DFT results

formula & space group & system & theory & E$_{form}$ [eV per atom] \\
\hline
B19 NbPt & - & - & RPA@r²SCAN & -0.7 \\
W-Pt-Al-Cu compound W$_2$Pt$_2$AlCu & No. 99 & 1/1 superlattice & MACE-MPA-0 (machine-learned potential) & -0.3 \\